DFT results

* RhPtZn2 (Fm-3m, No. 225): r2SCAN meta-GGA DOS(EF) 0.30 per eV per atom
* Sc12Co5Sb (Immm, No. 71): r2SCAN meta-GGA DOS(EF) 0.56 per eV per atom
* Ti3Pd2Si3 (Cmcm): r2SCAN meta-GGA DOS(EF) 0.62 per eV per atom
* K3Pu2ZrSe6 (C2/m, No. 12): r2SCAN+rVV10 DOS(EF) 0.46 per eV per atom
* Sr2MgAu3Al4 (P-4m2, No. 115): r2SCAN meta-GGA DOS(EF) 0.45 per eV per atom
* Nb2RuAu (P4/mmm, No. 123): r2SCAN meta-GGA DOS(EF) 0.91 per eV per atom
* platinum dialuminide (PtAl2) (Pnma, No. 62): r2SCAN meta-GGA DOS(EF) 0.27 per eV per atom
* LaNi4B (P6/mmm): r2SCAN meta-GGA DOS(EF) 0.40 per eV per atom
* NbNiRhPt (I-4m2): r2SCAN meta-GGA DOS(EF) 0.79 per eV per atom
* La8Ge5Si (I-4, No. 82): r2SCAN meta-GGA DOS(EF) 0.020 per eV per atom
* BaCeBeSe4 (P2_1/m, No. 11): r2SCAN+rVV10 DOS(EF) 0.39 per eV per atom
* Ta2Mn3Ru (P63/mmc): r2SCAN meta-GGA DOS(EF) 0.74 per eV per atom
* YbAuGaAl2 (I4mm, No. 107): r2SCAN meta-GGA DOS(EF) 0.50 per eV per atom
* Sr2IrCuC (P4/mmm): r2SCAN meta-GGA DOS(EF) 0.35 per eV per atom
* TiIrP (Pnma, No. 62): r2SCAN meta-GGA DOS(EF) 0.20 per eV per atom
* Pd9Sb2Te (P4/mmm, No. 123): r2SCAN meta-GGA DOS(EF) 0.71 per eV per atom